Calculations on a C atom (in C4F4; bonded to F and C, and to O of the surface) of reacted hexafluorobutadiene (split into C4F4 (on Hf and O) and 2 × F (on Hf)) on bare monoclinic HfO2(001) (coverage 0.95 per nm²) with PBEsol ΔSCF on r2SCAN+rVV10 geometries (remark: not checked against measurements; the surface is metastable, as it has a lower form; other products may be lower; less sure, as electrons probably drifted into a level that the hole pulls down) yield a C 1s XPS chemical shift referenced to the C atom bonded to C and 2 F in the free C4F6 molecule of -0.53 eV.
Calculations on a C atom (bonded to H and 2 C, and to 3 Co of the surface) of intact adsorbed CoCp2 on bare Co(0001) (coverage 1.19 per nm²) with PBEsol ΔSCF on r2SCAN+rVV10 geometries (remark: not checked against measurements; partly dissociated, with a bond stretched by over 18%; at best metastable, as a reacted form is lower) yield a XPS chemical shift of C 1s vs. C bonded to 4 H in CH4(g) (adsorbate-free surface work function added) of -1.07 eV.
Calculations on a C atom (bonded to H and 2 C, and to Ir of the surface; C-C 1.44 to 1.48 Å, C-surface Ir 2.16 Å) of intact adsorbed Ir(acac)3 on clean Ir(111) (coverage 0.63 per nm²) with PBEsol ΔSCF on r2SCAN+rVV10 geometries (remark: not checked against measurements) yield a core-level C 1s binding-energy shift (relative to C bonded to H and 2 C in gaseous Ir(acac)3, after adding the adsorbate-free surface's work function) of 0.68 eV.
With r2SCAN ΔSCF, we obtain for the B-Sn pair (B_{C}–Sn_{C}) in cubic diamond (C) (charge +1, atom: C with 1 B at 1.53 Å, 3 C at 1.54 to 1.59 Å and 1 Sn at 2.48 Å, 1.5 Å from the defect) (remark: such values missed their lab check; one k-point can split like atoms by about 0.3 eV) a C 1s core-level binding energy shift from the defect-free crystal of 0.60 eV, an initial-state component of the carbon 1s XPS chemical shift, referenced to the defect-free host of 0.78 eV and a ΔEB(C 1s) due to final-state effects (vs. the pristine host) of -0.18 eV.